Simulation summary

- CaSn₂Te₃ (space group Immm): GLLB-SC directionally averaged hole effective mass (harmonic mean) 0.151 m₀
- molybdenum(IV) telluride (space group P-6m2), at a pressure of 2 GPa: vdW-DF-cx directionally averaged hole effective mass (harmonic mean) 1.865 m₀
- Ba2SrLu4O9 (space group R32), at 15 GPa: PBEsol directionally averaged hole effective mass (harmonic mean) 1.010 m₀
- K₂PdH₆ (space group Fm-3m): SOGGA (remark: doubtful) directionally averaged hole effective mass (harmonic mean) 2.553 m₀
- Sc₂GeSe₄ (space group P-1): PBEsol (remark: doubtful: the gap is so narrow that the bands may be inverted) directionally averaged hole effective mass (harmonic mean) 0.384 m₀
- Rb₃TaSe₄ (space group I-43m): AM05 directionally averaged hole effective mass (harmonic mean) 1.264 m₀
- Ga₂Se₂Te (space group I4₁md), +1% equibiaxial strain in (100), other strain components zero: r²SCAN directionally averaged hole effective mass (harmonic mean) 0.519 m₀, energy relative to the unstrained structure 0.932 meV per atom, average in-plane normal stress (+ tensile, − compressive) 0.620 GPa
- Mg₂HgZnSe₃S (space group Cm), at a pressure of 1.5 GPa: PBEsol directionally averaged hole effective mass (harmonic mean) 0.315 m₀